Computed values

At the rev-vdW-DF2//r2SCAN+rVV10 level, O<sub>2</sub>/Ge(111):H, with each top-layer Ge bonded to a single H (coverage 0.80 per nm², reacted: O2H (with H from the surface, on Ge)) (remark: not checked against measurements; other products may be lower) shows a reactive adsorption energy from the gas (negative if exothermic) of -1.66 eV. According to HSE06-D3//r2SCAN+rVV10, NH2 adsorbed on β-Si3N4(0001) with 6.0 Cl and 6.0 NH per nm² (coverage 0.67 per nm², reacted: its N on 1 Si, Cl came loose from the slab, and in the surface 1 Si-Cl bond opened) (remark: not checked against measurements; other products may be lower) has a reactive adsorption energy from the gas (negative if exothermic) of -0.81 eV.